{"formula": "C5H8BrIN2OSe", "sg": "P-1, No. 2", "xc": "r2SCAN+D3(BJ)", "remark": "doubtful", "harmonic mean of the directional hole effective masses [m₀]": 4.219}
{"formula": "P1 Si2 Te3 Y6", "sg": "C2/m, No. 12", "case": "+3% biaxial strain in the (001) plane", "xc": "r²SCAN", "density of states N(E) averaged over approximately EF ± 0.4 eV [states/eV per atom]": 0.240, "E(ε) − E(0) [meV atom⁻¹]": 18.58, "half-trace of the in-plane stress tensor (compression negative) [GPa]": 3.543}